DFT results

formula, system, method, hole mobility along the c axis at 300 K [cm²/(V s)], measured
wurtzite boron phosphide, external pressure of 8 GPa, PBEsol on HSE06 bands + SOC, 1591, "BP (sphalerite, F-43m) at ambient pressure: hole mobility = 70 cm²/(V s) (300 K, low-temperature form)"